First-principles data

crystal & space group & system & theory & result \\
\hline
Pt2SnS4Se2 & P3m1 & uniaxially strained by -1.5% along [1-100] & r2SCAN+D3(BJ) & energy relative to the unstrained cell 2.125 meV/atom; uniaxial stress, positive in tension -2.152 GPa \\
Zn3Se2Te & Imm2 & +3% biaxial strain in the (001) plane & DFT (r2SCAN) & energy relative to the unstrained cell 9.829 meV/atom; mean in-plane stress, positive in tension 2.070 GPa \\
Zr2YN3 & I4/mmm & (001)-plane biaxial strain: +1%, cell clamped out of plane & SevenNet-0 (machine-learned potential) & energy relative to the unstrained cell 4.382 meV/atom; mean in-plane stress, positive in tension 5.249 GPa \\
ordered Rb0.5K0.5O & C2/c & uniaxially strained by +1.5% along [001] & DFT (PBEsol) & energy relative to the unstrained cell 0.449 meV/atom; uniaxial stress, positive in tension 0.484 GPa \\
Ruddlesden-Popper barium orthostannate & I4/mmm & uniaxially strained by -1% along [110] & rigid-ion Morse (force field) & energy relative to the unstrained cell 0.907 meV/atom; uniaxial stress, positive in tension -1.790 GPa \\
ZnMg2O3 & P4/nmm & uniaxially strained by -1.5% along [100] & DFT (r2SCAN) & energy relative to the unstrained cell 2.043 meV/atom; uniaxial stress, positive in tension -4.535 GPa \\
NbSc2LiO6 & R3 & (0001) plane strained biaxially by +4.5% & DFT (r2SCAN) & energy relative to the unstrained cell 43.87 meV/atom; mean in-plane stress, positive in tension 12.84 GPa \\
Zn2MgO3 & I4/mmm & (001)-plane biaxial strain: +1.6%, cell clamped out of plane & DFT (PBEsol) & energy relative to the unstrained cell 5.338 meV/atom; mean in-plane stress, positive in tension 5.673 GPa \\
cubic spinel cadmium indate & - & (110) plane strained biaxially by -2% & DFT (PBEsol) & energy relative to the unstrained cell 7.266 meV/atom; mean in-plane stress, positive in tension -4.174 GPa \\
CdSrBaAs2 & Cmc2_1 & (001) plane strained biaxially by -3% & DFT (PBEsol) & energy relative to the unstrained cell 15.43 meV/atom; mean in-plane stress, positive in tension -2.870 GPa \\
SnCrO2 & P6_3/mmc & (11-20) plane strained biaxially by +0.75% & PET-OMat-S (machine-learned potential) & energy relative to the unstrained cell 1.525 meV/atom; mean in-plane stress, positive in tension 2.192 GPa \\
ZnBaTe2O7 & Ama2 & (001) plane strained biaxially by -2% & r2SCAN+D3(BJ)+SOC & energy relative to the unstrained cell 7.606 meV/atom; mean in-plane stress, positive in tension -4.462 GPa \\
corundum-type indium oxide & R-3c & (11-20) plane strained biaxially by +1.5% & DFT (LDA) & energy relative to the unstrained cell 4.222 meV/atom; mean in-plane stress, positive in tension 3.501 GPa \\
ordered Sn0.25Si0.75 & P-4m2 & uniaxially strained by +3% along [100] & DFT (PBEsol) & energy relative to the unstrained cell 7.457 meV/atom; uniaxial stress, positive in tension 3.432 GPa \\
germanium diselenide (GeSe2) & I-42d & (110) plane strained biaxially by -1.5% & DFT (PBEsol) & energy relative to the unstrained cell 1.356 meV/atom; mean in-plane stress, positive in tension -0.541 GPa \\
chalcopyrite silver gallium sulfide & I-42d & uniaxially strained by +2.4% along [110] & DFT (PBEsol) & energy relative to the unstrained cell 2.537 meV/atom; uniaxial stress, positive in tension 1.615 GPa \\
CaBa2O3 & C2/c & +2.4% shear, axes [001] and [010] & DFT (r2SCAN) & energy relative to the unstrained cell 0.927 meV/atom; shear stress 0.610 GPa \\
ordered Sn0.125Si0.875 & R3 & (0001)-plane biaxial strain: +4.5%, cell clamped out of plane & GFN1-xTB (tight binding) & energy relative to the unstrained cell 41.44 meV/atom; mean in-plane stress, positive in tension 6.114 GPa \\
Hg4SSeTe2 & I-42m & +2.4% strain along the [110] axis, no transverse cell relaxation & Stillinger-Weber (force field) & energy relative to the unstrained cell 3.834 meV/atom; uniaxial stress, positive in tension 1.704 GPa \\
KTlTeSe4 & Cm & +2.4% biaxial strain in the (001) plane, other dimensions held & DFT (PBEsol) & energy relative to the unstrained cell 5.324 meV/atom; mean in-plane stress, positive in tension 1.135 GPa \\
AlInAsSb & Pmm2 & uniaxially strained by -1.2% along [010] & MACE-MPA-0 (machine-learned potential) & energy relative to the unstrained cell 0.821 meV/atom; uniaxial stress, positive in tension -0.753 GPa \\
BiIn2Pt4Ti4Sb & I-4 & uniaxially strained by +3% along [110] & PET-OMAD-S (machine-learned potential) & energy relative to the unstrained cell 8.464 meV/atom; uniaxial stress, positive in tension 4.705 GPa \\
ordered Cd0.25Zn0.75Se & R3m & (11-20)-plane biaxial strain: +2.4%, cell clamped out of plane & r2SCAN+D3(BJ) & energy relative to the unstrained cell 12.15 meV/atom; mean in-plane stress, positive in tension 3.235 GPa \\
Ga2InScN4 & R-3m & (0001) plane strained biaxially by -1.2% & PET-OMAD-S (machine-learned potential) & energy relative to the unstrained cell 4.781 meV/atom; mean in-plane stress, positive in tension -6.129 GPa \\